Crystal & Space group & Case & Theory & Volume per atom [Å³ per atom] \\
\hline
Ru7Cu & P4/mmm & - & PET-OMat-S (machine-learned potential) & 14 \\
Pd2GeSi & Pmn21 & +1.5% uniaxial strain along [001] & GGA-PBEsol & 15 \\
SbAsNb2O8 & P1 & - & DFT-LDA & 12 \\
LiNiO6Cl & P312 & biaxially strained by -1% in the (11-20) plane & PET-MAD-S 1.6 (machine-learned potential) & 9 \\